Computed values

When Zn$_2$Ba$_3$Ge$_3$ in Cmcm is calculated with DFT-r2SCAN, the solar absorptance at zero transmittance is 49 %, the visible transmittance T$_{vis}$ at a film thickness of 10 nm is 18 %, the spectral extent of optical hyperbolicity is 0.00 eV and the average interband contribution to Im(ε) in the 800–2500 nm range is 14.